Task: estimate the revPBE result for a neutral N monovacancy (site 1 of 2) in beta-divanadium nitride (periodic cell with 27 atoms).
Answer: density of states within about 0.4 eV of the Fermi level 0.669 states/eV per atom